Simulation summary

Task: estimate the DFT-PBEsol result for trigonal InGa5P3Sb3 (P3m1).
Answer: atomic volume 25.0 Å³ per atom

Task: estimate the DFT (LDA) result for orthorhombic CsLi2Sb (Amm2).
Answer: atomic volume 29.9 Å³ per atom